## wurtzite gallium nitride, Hg_Ga center, charge +1, spin 1, about Cs symmetry, nucleus: Ga with 4 N at 1.93 to 1.95 Å, 1.95 Å from the atom with the most spin, mean of 3 alike
PBEsol on HSE06 geometries results
remark: the isotropic part lacks core polarization
Fermi contact term for ⁶⁹Ga: -26.9 MHz
anisotropic part (A∥ − a_iso)/2 of the ⁶⁹Ga hyperfine interaction: 0.78 MHz